[r²SCAN] Ru2MgAs2 in I4/mmm, 99Ru Mössbauer parameters: isomer shift at Ru nuclei with respect to a metallic Ru absorber = -0.59 mm/s, ruthenium nuclear quadrupole coupling e²Qq = -0.06 mm/s, EFG Vzz (Ru) = -0.76 ×10²¹ V/m², ηQ(Ru) = 0.00
[r²SCAN] RuGe in Pnma, 99Ru Mössbauer spectrum: isomer shift at Ru nuclei with respect to a metallic Ru absorber = -0.52 mm/s, ruthenium nuclear quadrupole coupling e²Qq = 0.45 mm/s, EFG Vzz (Ru) = 5.78 ×10²¹ V/m², ηQ(Ru) = 0.49
[r²SCAN] Ru2ScSi in P4/mmm, 99Ru Mössbauer parameters: isomer shift at Ru nuclei with respect to a metallic Ru absorber = -0.39 mm/s, ruthenium nuclear quadrupole coupling e²Qq = -0.38 mm/s, EFG Vzz (Ru) = -4.88 ×10²¹ V/m², ηQ(Ru) = 0.11
[r²SCAN] Ru2CaSrO8 in P-3m1, 99Ru Mössbauer parameters: isomer shift at Ru nuclei with respect to a metallic Ru absorber = 0.46 mm/s, ruthenium nuclear quadrupole coupling e²Qq = 0.26 mm/s, EFG Vzz (Ru) = 3.42 ×10²¹ V/m², ηQ(Ru) = 0.03
[r²SCAN] InRuNiSc in F-43m, 99Ru Mössbauer parameters: isomer shift at Ru nuclei with respect to a metallic Ru absorber = -0.48 mm/s, ruthenium nuclear quadrupole coupling e²Qq = 0.00 mm/s
[r²SCAN] RuCa2O4 in I4/mmm, 99Ru Mössbauer parameters: isomer shift at Ru nuclei with respect to a metallic Ru absorber = -0.22 mm/s, ruthenium nuclear quadrupole coupling e²Qq = -0.12 mm/s, EFG Vzz (Ru) = -1.58 ×10²¹ V/m², ηQ(Ru) = 0.00
[r²SCAN] SnRu2Si in P4/mmm, 99Ru Mössbauer parameters: isomer shift at Ru nuclei with respect to a metallic Ru absorber = -0.58 mm/s, ruthenium nuclear quadrupole coupling e²Qq = 0.16 mm/s, EFG Vzz (Ru) = 2.03 ×10²¹ V/m², ηQ(Ru) = 0.00
[r²SCAN] RuIn4 in Im-3m, 99Ru Mössbauer spectrum: isomer shift at Ru nuclei with respect to a metallic Ru absorber = -0.61 mm/s, ruthenium nuclear quadrupole coupling e²Qq = 0.00 mm/s
[r²SCAN] CsCuRu2O8 in R-3, 99Ru Mössbauer spectrum: isomer shift at Ru nuclei with respect to a metallic Ru absorber = 0.60 mm/s, ruthenium nuclear quadrupole coupling e²Qq = 0.43 mm/s, EFG Vzz (Ru) = 5.50 ×10²¹ V/m², ηQ(Ru) = 0.00
[r²SCAN] RuCa2Si2 in C2/m, 99Ru Mössbauer parameters: isomer shift at Ru nuclei with respect to a metallic Ru absorber = -0.28 mm/s, ruthenium nuclear quadrupole coupling e²Qq = -0.25 mm/s, EFG Vzz (Ru) = -3.19 ×10²¹ V/m², ηQ(Ru) = 0.13
[r²SCAN] ZnRu2B in Cmcm, 99Ru Mössbauer parameters: isomer shift at Ru nuclei with respect to a metallic Ru absorber = -0.31 mm/s, ruthenium nuclear quadrupole coupling e²Qq = -0.71 mm/s, EFG Vzz (Ru) = -9.14 ×10²¹ V/m², ηQ(Ru) = 0.03
[r²SCAN] K3In3RuO8 in R-3m, 99Ru Mössbauer spectrum: isomer shift at Ru nuclei with respect to a metallic Ru absorber = -0.26 mm/s, ruthenium nuclear quadrupole coupling e²Qq = -1.52 mm/s, EFG Vzz (Ru) = -19.6 ×10²¹ V/m², ηQ(Ru) = 0.00